## Ba2In2Ga in C2/m, #12
DFT-r2SCAN results
ΔEf: -0.55 eV atom⁻¹

## K2ZnSb(SH)S3 in P-1, #2
DFT-r2SCAN results
CBM effective mass: 0.94 m_e

## Sc2NiPt9 in P4/mmm, #123
DFT-r2SCAN results
minimum nickel–platinum bond distance d_min: 2.74 Å
distance between nearest platinum atoms: 2.74 Å
minimum scandium–platinum bond distance d_min: 2.79 Å

## NbV6Mo in Amm2, #38
DFT-r2SCAN results
bulk elastic modulus: 157 GPa

## rock-salt thorium monophosphide
DFT-r2SCAN results
remark: metallic, and in good metals electrons carry most of the heat
κe (Wiedemann–Franz, 300 K): 52 W m-1 K-1
ratio of bulk modulus to shear modulus: 2.02
speed of sound (longitudinal): 4.73 km s⁻¹
shear sound velocity: 2.58 km s⁻¹
Debye-averaged speed of sound: 2.88 km s⁻¹
Debye temperature θD: 292 K
minimum phonon thermal conductivity: 0.64 W m-1 K-1

## KNa4CuO2Te in P4/mmm
DFT-r2SCAN results
electron effective mass for density of states calculations: 0.91 m_e
300 K effective density of conduction-band states NC: 2.2e+19 cm^-3
gap to the next-higher conduction band: 1.76 eV
effective mass of holes: 3.0 m_e
mdh*: 4.0 m_e
effective density of states at the valence band edge at 300 K: 2e+20 cm^-3

## NaEuAsS4 in Ama2, #40
DFT-r2SCAN results
elastic stiffness constant C11: 53.7 GPa
elastic stiffness constant C12: 15.9 GPa
elastic stiffness constant C13: 28.1 GPa
elastic stiffness constant C22: 55.1 GPa
elastic stiffness constant C23: 17.2 GPa
elastic stiffness constant C33: 63.8 GPa

## La2Ni3Rh in R-3m
DFT-r2SCAN results
worst-axis ρ0λ: 16.9 ×10⁻¹⁶ Ω m²

## MgNiO2 in P4/mmm, #123
DFT-HSE06 results
calculated Eg^dir: 5.03 eV

## RbK2MnCl6 in P21/c, #14
r²SCAN+U+rVV10 results
electric field gradient Vzz at Rb: 3.21 ×10²¹ V/m²
EFG asymmetry (Rb): 0.86
absolute value of the nuclear quadrupole coupling constant of rubidium: 10.4 MHz
highest Rb NQR frequency: 5.78 MHz
electric field gradient Vzz at K: 1.15 ×10²¹ V/m²
EFG asymmetry (K): 0.83

## Sr2IrPd3Ga4 in P-4m2
DFT-r2SCAN results
optical dielectric constant (real part, 633 nm): -12
imaginary part of the dielectric function at 633 nm: 15

## Ni4CuSn in C2/m, #12
DFT-r2SCAN results
distance between nearest nickel atoms: 2.47 Å
minimum nickel–copper bond distance d_min: 2.51 Å
minimum nickel–tin bond distance d_min: 2.57 Å

## CrNi6In in P4/mmm
DFT-r2SCAN results
Cr 3d contribution to N(EF) in states per eV per Cr atom: 1.29
Ni 3d contribution to N(EF) in states per eV per Ni atom: 1.01
In 5s contribution to N(EF) in states per eV per In atom: 0.031
In 5p contribution to N(EF) in states per eV per In atom: 0.17

## MnIrBr6 in P-31m, #162
r²SCAN+U+rVV10 results
g(EF): 0.52 per eV per atom

## AcMgGeI in R-3m, #166
r²SCAN+rVV10 results
in-plane electron effective mass m*ab: 0.51 m_e
me* along c: 0.84 m_e

## ordered Mg0.5Zn1.5Pt in P6/mmm, #191
DFT-r2SCAN results
spectral extent of optical hyperbolicity: 0.00 eV
average interband ε₂ between 800 and 2500 nm: 28

## C9H14ClNO4S2 in P-1, #2
r²SCAN+rVV10 results
V/N: 9.6 A^3/atom

## Sc2ZrRh5Ge2 in P4/mbm
DFT-r2SCAN results
average net Bader charge per Sc atom: 1.67 e
average net Bader charge per Zr atom: 1.67 e
average net Bader charge per Rh atom: -1.01 e
average net Bader charge per Ge atom: 0.03 e

## TlPuH2Cl8 in P-1, #2
r²SCAN+rVV10 results
electron effective mass for density of states calculations: 22 m_e
300 K effective density of conduction-band states NC: 2.5e+21 cm^-3
energy separation to the next conduction band of the same spin: 0.15 eV
separation between Ec↑ and Ec↓: 0.56 eV
effective mass of holes: 1.5 m_e
mdh*: 1.9 m_e

## lead sesquioxide (Pb2O3) in R-3, #148
DFT-r2SCAN results
bulk elastic modulus: 35 GPa

## gallium bismuthide (GaBi) in P21/m, #11
r²SCAN+rVV10 results
R at λ = 450 nm: 82 %
R at λ = 550 nm: 85 %
R at λ = 633 nm: 84 %
R at λ = 650 nm: 84 %

## Sn3SeS3 in Cmcm, #63
r²SCAN+rVV10 results
lightness in the CIE L*a*b* color space: 70
a* coordinate in CIELAB color space: -4
yellowness (b*): -4
chroma (C*ab): 5

## BiMnIn2Se6 in C2/c, #15
r²SCAN+rVV10 results
calculated band gap Eg: 0.00 eV

## Pd5ZnIn4 in P4/mmm, #123
DFT-r2SCAN results
minimum palladium–zinc bond distance d_min: 2.68 Å
minimum palladium–indium bond distance d_min: 2.81 Å